Simulation summary

Q: What does hybrid DFT (HSE06) give for Sc vacancy in ScGa7N8 in Cm?
A: The ZPL position for hole capture by a center of charge -1 is 1.75 eV, the relaxation energy for hole capture in charge state -1 is 0.46 eV, the mean energy of the phonons coupled to hole capture by a centre of charge -1 is 52 meV, the lower-bound Huang-Rhys factor for capture of a hole by the defect with charge -1 is 8.8, the classical energy barrier for hole capture by multiphonon emission at charge -1 is 0.91 eV and the peak emission energy Eem for hole capture at charge -1 (if radiative) is 1.30 eV.

Task: estimate the DD-RSH-CAM result for chlorine at the oxygen position (ClO) in orthorhombic O6 P2 Pt1 in Pmna (Wyckoff 8i, at 0.11 0.26 0.83 in direct coordinates).
Answer: donor level (+1/0) above Ev 4.05 eV, donor level (+1/0) below Ec 3.11 eV, acceptor level (0/-1) above Ev 4.14 eV and acceptor level (0/-1) below Ec 3.02 eV

Task: estimate the DFT (r2SCAN) result for monoclinic nickel germanide (31-2) in C2/m (outermost layer 2 Ge, subsurface Ni).
Answer: work function 4.8 eV

Task: estimate the r2SCAN with HSE06 band edges result for lithium at the strontium position (LiSr) in monoclinic Ga2 O8 Si2 Sr1 in P21/c (remark: further charges may be stable).
Answer: unpaired electron count at charge 0 1 and unpaired electron count at charge -1 0.00